formula, case, theory, remark, shortest bond length Co-Co [Å], longest bond length Co-Co [Å], bond length Co-Al (to the adsorbate) [Å]
clean Co(0001), "surface Co atom (bonded to 9 Co, and to Al of the adsorbate; level with the adsorbate-free surface's top heavy atom) beside intact adsorbed AlMe2Cl, coverage 1.19 × 10¹⁴ cm⁻²", r2SCAN+rVV10, "partly dissociated, with a bond stretched by over 18%; at best metastable, as a reacted form is lower", 2.39, 2.51, 2.51